Calculated properties

Calculations on the (110) surface of Sr2AuBi [Fm-3m] (8.3 Å film) with HSE12s yield an electron affinity of 3.09 eV.
Calculations on EuSeS [Cm, #8] with SOGGA yield a density of states within about 0.4 eV of the Fermi level of 1.597 states/eV per atom, a spin polarisation near the Fermi level of 90.68 % and a largest spin moment on one atom of 6.268 μB.
Calculations on the (001) surface of YS2 [P21/c] (7.7 Å film) with TM yield an electron affinity of 4.17 eV.
Calculations on Cd₅ZnS₅Se [P2, #3] with r2SCAN meta-GGA yield a mean electron effective mass of 0.15 m_e.
With HSE06 hybrid DFT, we obtain for a (010) surface slab of PdNb₃ (about 9 Å thick ({110} on the underlying cubic axes), with Zr for the outermost Nb) a calculated band gap of 0.00 eV.
Calculations on a neutral vanadium antisite on the W site in WV₃Zr₂ [R-3m, #166] (24-atom cell, from the pure elements) with r2SCAN-L (remark: doubtful: it includes the strain energy of another functional's geometry) yield a formation energy of 0.47 eV.
Calculations on Ga₄PtIr₃(110) [P4/mmm, #123] (8.2 Å film) with HSE06 hybrid DFT yield a work function of 5.01 eV.
With HSE06 hybrid DFT, we obtain for a La_Ca center in Ni₂YCaAs₂ [P-3m1, #164] (1 in 4) a density of states within about 0.4 eV of the Fermi level of 0.258 states/eV per atom.